barium tritelluride (100)/SrIn₂P₂(10-10) heterojunction by r²SCAN+rVV10 with HSE06 band edges → valence-band offset (BaTe₃ minus SrIn₂P₂) -1.41 eV, conduction-band offset (BaTe₃ minus SrIn₂P₂) -1.03 eV
hexagonal copper(I) iodide (11-20)/aluminum antimonide (110) heterojunction by r²SCAN+rVV10 with HSE06 band edges → valence-band offset (CuI minus AlSb) -0.69 eV, conduction-band offset (CuI minus AlSb) 0.35 eV
P21/m Zn3Mo2O9(001) on P63mc CdSe(11-20) by r²SCAN+rVV10 with HSE06 band edges → valence-band offset (Zn₃Mo₂O₉ minus CdSe) -1.32 eV, conduction-band offset (Zn₃Mo₂O₉ minus CdSe) 1.63 eV
AlInAs₂(100) [zincblende (110)]/BaPdS₂(110) heterojunction by r²SCAN+rVV10 with HSE06 band edges → valence-band offset (AlInAs₂ minus BaPdS₂) 0.63 eV, conduction-band offset (AlInAs₂ minus BaPdS₂) 0.83 eV